Simulation summary

rhombohedral Y3Ag2Al7 (space group #166), isolated Mn solute atom by r²SCAN (remark: it replaces Ag; with a chemical potential of -0.32 eV for the replaced atom) -> heat of solution ΔH_sol from the pure element 0.01 eV
ScMn6Sn6 (space group P6/mmm), dilute Zn solute by r²SCAN (remark: it replaces Sn; with a chemical potential of -0.03 eV for the replaced atom) -> heat of solution ΔH_sol from the pure element 0.21 eV
epsilon-Fe2N, isolated Mo solute atom by r²SCAN (remark: it replaces Fe; with a chemical potential of -0.04 eV for the replaced atom) -> heat of solution ΔH_sol from the pure element -0.42 eV
hcp Ru (space group #194), isolated Pd solute atom by r²SCAN (remark: it replaces Ru) -> heat of solution ΔH_sol from the pure element 0.65 eV, solution energy E_sol at solute saturation 0.65 eV, ΔV on adding the solute 1.2 Å³ per solute atom, maximum binding energy between the solute and a neighbouring vacancy 0.25 eV
cubic Cu (space group #225), isolated Pd solute atom by r²SCAN (remark: it replaces Cu) -> heat of solution ΔH_sol from the pure element -0.34 eV, solution energy E_sol at solute saturation 0.06 eV, ΔV on adding the solute 4.0 Å³ per solute atom, maximum binding energy between the solute and a neighbouring vacancy 0.02 eV
cubic NiCu7 (space group #225), isolated V solute atom by r²SCAN (remark: it replaces Cu; with a chemical potential of 0.0 eV for the replaced atom) -> heat of solution ΔH_sol from the pure element 0.41 eV
β-Sn (space group #141), isolated Fe solute atom by r²SCAN (remark: it replaces Sn) -> heat of solution ΔH_sol from the pure element 1.34 eV, ΔV on adding the solute -12.6 Å³ per solute atom, magnetic moment of the solute atom 3.1 Bohr magnetons
monoclinic Hf2TiN2 (space group #12), isolated Cu solute atom by r²SCAN (remark: it replaces Ti; with a chemical potential of -0.54 eV for the replaced atom) -> heat of solution ΔH_sol from the pure element 1.91 eV